DFT results

crystal	system	functional	remark	result
the aqueous cleavage of the Si-N bond of Si(NHSiH3)F2-NHSiH3 (a cluster model of silicon nitride) by F⁻	3 further explicit waters, etchant at 1 mol/L, associative path	r²SCAN-D4/SMD//B3LYP-D4	this method missed its lab check	Gibbs energy of the reactant complex relative to the separated reactants (25 °C) 18.5 kJ/mol; Gibbs energy of the first transition state relative to the separated reactants (Si-O forms and H transfer, 25 °C) 44.9 kJ/mol; Gibbs energy of the first intermediate relative to the separated reactants (adduct, 25 °C) 13.9 kJ/mol; Gibbs energy of the second transition state relative to the separated reactants (2 H transfers, 25 °C) 33.9 kJ/mol; Gibbs energy of the second intermediate relative to the separated reactants (adduct, 25 °C) 3.2 kJ/mol; Gibbs energy of the third transition state relative to the separated reactants (Si-F forms, 25 °C) 41.6 kJ/mol
aqueous cleavage of the Si-O bond of SiF3-OSO2OH (a cluster model of SiO2 in sulfuric acid) by HF with H3O⁺	explicit solvation by 3 extra waters, 1 molar etchant in preassociated form, associative channel	PBE0-D3(BJ)/SMD//B3LYP-D4	this method missed its lab check	Gibbs energy of the reactant complex relative to the separated reactants (25 °C) -9.2 kJ/mol; Gibbs energy of the first transition state relative to the separated reactants (Si-F forms and H transfer, 25 °C) 13.1 kJ/mol; Gibbs energy of the intermediate relative to the separated reactants (adduct, 25 °C) -16.5 kJ/mol; Gibbs energy of the product complex relative to the separated reactants (25 °C) -31.4 kJ/mol
aqueous cleavage of the Si-O bond of Si(OSiH3)2(CH3)-OSiH3 (a cluster model of a low-k organosilicate) by acetic acid	explicit solvation by 3 extra waters, 1 molar etchant, direct channel, not via an adduct	LC-ωPBE-D3(BJ)/SMD//B3LYP-D4	this method missed its lab check	Gibbs energy of the reactant complex relative to the separated reactants (25 °C) 31.1 kJ/mol; Gibbs energy of the transition state relative to the separated reactants (Si-O forms, Si-O breaks and 4 H transfers, 25 °C) 93.8 kJ/mol; Gibbs energy of the product complex relative to the separated reactants (25 °C) 54.2 kJ/mol
aqueous cleavage of the B-O bond of [B(OH)2F-OSiH3]⁻ (a cluster model of borosilicate glass) by H3PO4	microsolvated by 3 additional H2O, c(etchant) = 1 mol/L, dissociative path	LC-ωPBE-D3(BJ)/SMD//B3LYP-D4	this method missed its lab check	Gibbs energy of the reactant complex relative to the separated reactants (25 °C) -1.1 kJ/mol; Gibbs energy of the first transition state relative to the separated reactants (B-O breaks and H transfer, 25 °C) 38.3 kJ/mol; Gibbs energy of the intermediate relative to the separated reactants (with the bond broken and nothing in its place, 25 °C) 7.9 kJ/mol; Gibbs energy of the second transition state relative to the separated reactants (B-O forms, 25 °C) 33.1 kJ/mol; Gibbs energy of the product complex relative to the separated reactants (25 °C) 0.4 kJ/mol
Si–C cleavage reaction of SiF₃-CH₂SiH₃ (a cluster modeling SiC or SiCO) with HF in water	1 M etchant, 3 more waters treated explicitly, associative channel	PBE0-D3(BJ)/SMD//B3LYP-D4	this method missed its lab check	Gibbs energy of the reactant complex relative to the separated reactants (25 °C) 31.0 kJ/mol; Gibbs energy of the first transition state relative to the separated reactants (Si-F forms and H transfer, 25 °C) 43.0 kJ/mol; Gibbs energy of the intermediate relative to the separated reactants (adduct, 25 °C) 17.6 kJ/mol; Gibbs energy of the second transition state relative to the separated reactants (Si-O forms, Si-C breaks and 2 H transfers, 25 °C) 139.4 kJ/mol; Gibbs energy of the product complex relative to the separated reactants (25 °C) -55.1 kJ/mol
the aqueous cleavage of the Si-H bond of SiH(SiH3)2-H (a cluster model of silicon) by HF2⁻	4 further explicit waters, etchant at 1 mol/L, associative path	LC-ωPBE-D3(BJ)/SMD//B3LYP-D4	this method missed its lab check	Gibbs energy of the reactant complex relative to the separated reactants (25 °C) 29.6 kJ/mol; Gibbs energy of the first transition state relative to the separated reactants (Si-F forms, 25 °C) 76.4 kJ/mol; Gibbs energy of the intermediate relative to the separated reactants (adduct, 25 °C) 69.8 kJ/mol; Gibbs energy of the second transition state relative to the separated reactants (Si-H breaks and H transfer, 25 °C) 83.3 kJ/mol; Gibbs energy of the product complex relative to the separated reactants (25 °C) -29.8 kJ/mol
wet-chemical oxidation of SiGe by aqueous peracetic acid as modeled at the Ge-H bond of the GeH₂(SiH₃)-H cluster	single-step oxidation in 1 M etchant, 3 extra water molecules treated explicitly	PBE0-D3(BJ)/SMD//B3LYP-D4	this method missed its lab check	Gibbs energy of the reactant complex relative to the separated reactants (25 °C) 23.2 kJ/mol; Gibbs energy of the transition state relative to the separated reactants (Ge-O forms, H-O forms, Ge-H breaks and O-O breaks, 25 °C) 105.1 kJ/mol; Gibbs energy of the product complex relative to the separated reactants (25 °C) -335.5 kJ/mol
the aqueous cleavage of the Ga-As bond of Ga(OH)2(H2O)-AsH2 (a cluster model of GaAs) by water	1 further explicit water, in pure water, hydrolysis	ωB97M-V/C-PCM//B3LYP-D4	this method missed its lab check; includes the metal's uptake of water; the metal may hold too few waters	Gibbs energy of the reactant complex relative to the separated reactants (25 °C) -4.0 kJ/mol; Gibbs energy of the first transition state relative to the separated reactants (3 H transfers, 25 °C) 87.1 kJ/mol; Gibbs energy of the intermediate relative to the separated reactants (with the bond whole and no new group other than water on the metal, 25 °C) 50.7 kJ/mol; Gibbs energy of the second transition state relative to the separated reactants (Ga-O forms and Ga-As breaks, 25 °C) 67.8 kJ/mol; Gibbs energy of the product complex relative to the separated reactants (25 °C) 19.9 kJ/mol